First-principles data

PBEsol run on Hf3 N8 Si3 (R3, #146) finished: directionally averaged hole effective mass (harmonic mean) = 1.526 mₑ, Voigt–Reuss–Hill shear modulus = 76.36 GPa, Young's modulus (Voigt–Reuss–Hill average) = 197.8 GPa, C11 = 253.6 GPa, C12 = 116.3 GPa